DFT results

| Crystal | Symmetry | System | Method | Remark | Result |
|---|---|---|---|---|---|
| AgYScAl | F-43m | - | GGA-PBEsol | without LO-TO splitting | highest Γ-point phonon frequency 249 cm⁻¹ |
| Al2Ga3Sb2As3 | Cm | - | PET-OMAD-S (machine-learned potential) | - | longitudinal acoustic velocity (polycrystalline average) 4.590 km s⁻¹; transverse elastic wave velocity in the polycrystal 2.625 km s⁻¹; Debye temperature from elastic constants 297.0 K |
| Y2CuAu | Fm-3m | - | r²SCAN | without LO-TO splitting | highest Γ-point phonon frequency 165 cm⁻¹ |
| Sn2SSe3 | C2 | - | DFT-LDA | doubtful: it relaxed to a cell whose proportions differ from the given one's by over 8% | enthalpy of formation -0.3 eV/atom |
| Cu3Au-type VIr3 | - | - | DFT-LDA | - | enthalpy of formation -0.5 eV/atom |
| CsRbH2 | R3m | - | GGA-PBEsol | - | total (electronic + ionic) dielectric constant 8 |
| BaNbO3 | Cmmm | on the lattice of SrNbO3 | PBEsol+DMFT | - | largest persistent d-electron local moment in the paramagnet 0.181 μB; largest equal-time local magnetic moment of any d shell 1.481 μB; quasiparticle mass renormalization 1.220 |
| Ca2Li3Ga | Cm | - | r²SCAN | - | near-Fermi-level density of states (DOS, window half-width ≈ 0.2 eV) 0.539 states/eV per atom; polarization-averaged intraband plasma energy 3.040 eV; orientation-averaged ρλ product 22.91 10⁻¹⁶ Ω m² |